DFT results

We ran r2SCAN+rVV10 on (NH3OH)2C4O4N10·H2O in P-1, #2 and found that its mass per unit volume is 1.86 g/cm3, its formation energy ΔEcp relative to the most competing phases is 495 meV atom⁻¹ and its crystal binding energy relative to isolated atoms is 4.16 eV atom⁻¹.
We ran r2SCAN+rVV10 on ZnInAsTe in R3m, #160 and found that its mass per unit volume is 5.64 g/cm3, its formation energy ΔEcp relative to the most competing phases is 10 meV atom⁻¹ and its crystal binding energy relative to isolated atoms is 2.91 eV atom⁻¹.
When Mn5Ga2Si in Cmcm, #63 is calculated with r2SCAN, the mass per unit volume is 6.53 g/cm3, the formation energy ΔEcp relative to the most competing phases is 29 meV atom⁻¹, the crystal binding energy relative to isolated atoms is 3.54 eV atom⁻¹ and the electronic DOS g(EF) is 0.47 per eV per atom.
When FeB-type thorium monosilicide is calculated with r2SCAN+rVV10, the mass per unit volume is 8.94 g/cm3, the formation energy ΔEcp relative to the most competing phases is -27 meV atom⁻¹, the crystal binding energy relative to isolated atoms is 6.31 eV atom⁻¹ and the electronic DOS g(EF) is 0.55 per eV per atom. In the lab, it shows a density of 8.92 g/cm³ (orthorhombic, theoretical (X-ray) density).